Within HSE06 hybrid DFT, TaNbMo6 (space group #123) is found to have a D(E) averaged from about 0.4 eV below to about 0.4 eV above E_F of 0.409 states/eV per atom.
The (11-20) surface of TaNb2VC2 (space group P3m1) (4.6 Å film) was studied in rev-vdW-DF2 (remark: doubtful: it includes the strain energy of another functional's geometry), where its surface energy equals 3.33 J/m^2.
The (110) face of SrScCuTe3 (space group #63) (film thickness 4.0 Å) was studied in r2SCAN meta-GGA, where its surface energy equals 0.56 J/m^2.
The neutral point defect Va_{Ca} in CaAuZn3 (space group #15) (pure-element reservoirs, 30-atom supercell) was studied in DFT (PBEsol), where its formation energy E_f equals 2.58 eV.
The (100) face of SrIrSi (space group #129) (film thickness 6.1 Å) was studied in HSE06 hybrid DFT (remark: doubtful: it includes the strain energy of another functional's geometry), where its surface energy equals 1.19 J/m^2.
CoSeBr (space group #59) was studied in r2SCAN meta-GGA (remark: doubtful: it includes the strain energy of another functional's geometry), where its ΔE_f equals -0.47 eV per atom.
Pt7Ag4 (space group C2/m) was studied in r2SCAN meta-GGA, where its lattice parameter a equals 18.64 angstrom, its b equals 2.771 angstrom, its unit-cell edge length c equals 6.997 angstrom, its mass density equals 17.11 g/cm^3, its ⟨d_NN⟩ equals 2.749 angstrom and its lattice angle β of the conventional cell equals 105.1 degrees.
Ba4Cd4P4BrCl3 (space group #160) was studied in DFT-LDA, where its calculated band-gap energy equals 1.19 eV.
Within DFT (PBEsol), the point defect Pd_{Ir} (site 1 of 2) in Ti6Ir7Al16 (space group #225) (site fraction 1/7) is found to have a ΔE_sub of 0.04 eV.
The neutral point defect Va_{Ag} in Ca5Ag (space group #12) (36-site supercell) was studied in optB88-vdW, where its D(E) averaged from about 0.4 eV below to about 0.4 eV above E_F equals 1.089 states/eV per atom.
Within DFT (PBEsol), the point defect Fe_{In} (6-fold site) in Pt2In3 (space group #164) (dopant: Fe, 11.1%) is found to have a D(E) averaged from about 0.4 eV below to about 0.4 eV above E_F of 0.418 states/eV per atom, a spin polarisation of the electronic states near the Fermi level of -38.29 %, a total spin moment m_s of the cell of 3.516 μ_B and a max. atomic spin moment m_s of 3.194 μ_B.
The point defect Cl_{S} (site 1 of 2) in Ag2HgSnS3Se (space group #8) (site fraction 1/12) was studied in mBEEF (remark: doubtful: it includes the strain energy of another functional's geometry), where its ΔE_sub equals -0.19 eV.